Simulation summary

formula, space group, system, functional, result
ordered W0.5Mo0.5S2, -, "isolated sheet, -1.5% in-plane biaxial strain", DFT-PBE, VBM depth below vacuum 5.75 eV
ordered Rb0.5Li0.5TaO3, No. 155, -, PBE0@PBE, "theoretical direct gap E_g,dir 4.818 eV"
Pt5IrGe2Si, No. 6, -, DFT-PBE, electronic density of states near the Fermi level (within about 0.2 eV) 0.436 states/eV per atom
K2TaSbO6, No. 123, -, DFT-r2SCAN, effective mass of electrons 0.25 m₀
ordered Sn0.5Ge0.25Si0.25, No. 160, -, DFT-HSE06, "theoretical direct gap E_g,dir 0.549 eV"
InAlO3, No. 194, fixed InGaO3 cell, GW (G₀W₀@PBE), theoretical band gap 3.49 eV
Co3Fe, No. 12, "under biaxial strain of +2.4% in the (001) plane, other dimensions fixed", DFT-PBEsol, electronic density of states near the Fermi level (within about 0.2 eV) 0.958 states/eV per atom; average Fermi velocity 2.972 10⁵ m/s; DOS spin polarization near E_F -66.83 %; max. atomic spin moment m_s 2.545 Bohr magnetons; direction-averaged in-plane stress σ_ip (positive for tension) 10.59 GPa
CaF2-type platinum dialuminide, -, +1% biaxial strain parallel to (001), MACE-MPA-0 (machine-learned potential), lowest zone-centre optic mode frequency (negative when imaginary) 218.1 cm^-1
HfNbTi2Si4, No. 47, P = 2.5 GPa, DFT-PBE, theoretical band gap 0.00 eV
TaReAl10, No. 149, -, DFT-PBEsol, average volume per atom 15.3 Å^3/atom
FeNiB2, No. 13, -, DFT (LDA), electronic density of states near the Fermi level (within about 0.4 eV) 0.539 states/eV per atom; DOS spin polarization near E_F -15.92 %; max. atomic spin moment m_s 0.262 Bohr magnetons
CdSnO2, No. 99, -, HSE06@PBE, theoretical band gap 1.05 eV